Computed values

Crystal & Symmetry & Theory & Energy of formation [eV/atom] \\
\hline
Cu2HgSiSTe2Se & Cm & r2SCAN+rVV10 & -0.26 \\